wz-ZnS with a cation-site Cd concentration of 8.33%, stress-free, Zn44Cd4S48 SQS supercell, one configuration; r²SCAN+rVV10; average Bader charge per Zn atom 0.97 e; average Bader charge per Cd atom 0.93 e; average Bader charge per S atom -0.97 e
one Bi adatom on a θ-TaN(0001) slab whose next N layer is wholly NH, unreacted on the surface; RPBE (remark: the same calculation in r2SCAN+rVV10 missed its lab check; the intact adatom is only metastable; an idealized termination); energy required to remove the adatom from the surface to vacuum as a free atom 0.06 eV